Simulation summary

Calculations on bilayer WSe2 (0° twist, sliding from AbA BcB to AbA CaC) (2 GPa pressure applied perpendicular to the layers, first letter is the lowest site, anion sites in capitals) with optB86b-vdW (remark: not checked against measurements; sensitive to the choice of valence shells) yield a line energy of a shear domain wall in the Frenkel-Kontorova model of 1.258 eV/nm, a FK-model line energy of a tensile stacking boundary of 1.966 eV/nm and a tensile DW width (FK model) of 4.82 nm.